r2SCAN gives a Ga atom (bonded to 5 O; 3.64 Å from the defect) at interstitial H (charge -1; as a hydroxyl; nearest metals Zn at 2.5 Å, In at 2.7 Å, In at 2.7 Å, In at 2.9 Å and Ga at 3.1 Å) in amorphous In-Ga-Zn oxide (In:Ga:Zn = 4:2:3) (remark: not checked against measurements; a learned potential made the glass; it may ionize in a larger cell; metals trap two of the electrons, and in HSE06 such forms are almost never as stable as charge +1; without the cell's charged background, about 0.2 eV higher per unit of positive charge; with the core hole its sign may differ) an initial-state Ga 1s core-level binding energy shift relative to the Ga average in the defect-free film of 0.21 eV and a ΔE$_{B}$(Ga 1s, initial state) with respect to the same site in the defect-free cell of 0.11 eV.